Computed values

a single Ag adatom on bare β-Mo2N(001) by r²SCAN+rVV10 (remark: this method missed its lab check on barriers; the slab's magnetism may be an artefact) -> hopping diffusion barrier in the easiest direction 0.787 eV, hopping diffusion barrier in the second easiest direction 0.890 eV
an O vacancy with added 2 H near the interface of amorphous Al2O3 on amorphous InGaZnO4, 1.6 Å into the amorphous InGaZnO4 from interface 2 by TASK (remark: one site in one model; one charge is only metastable; the passivant doesn't stay bonded at the defect; the same calculation in HSE06 missed its lab check) -> transition level above valence band of amorphous InGaZnO4 (+2/+1) 3.73 eV
amorphous In-Zn mixed oxide with a molar In-to-Zn ratio of 1:1, In atom (bonded to 5 O; to 6 O without the defect; 2.33 Å from the defect) at an O vacancy (charge +2; the missing O was bonded to 2 In and 1 Zn; nearest metals In at 2.1 Å, Zn at 2.2 Å, In at 2.3 Å, Zn at 2.9 Å and In at 2.9 Å) by HSE06 on r²SCAN geometries (remark: such values missed their lab check, which had only other elements; a learned potential made the glass) -> quadrupole coupling C_Q of ¹¹⁵In 229 MHz
Pt(CH3)2* → Pt(CH2)(CH3)* + H* on Pt(111) by optB88-vdW//rev-vdW-DF2 (remark: the same calculation in rev-vdW-DF2 missed its lab check; a stray imaginary mode, so a lower structure may lie near) -> activation barrier from the adsorbed reactant 0.69 eV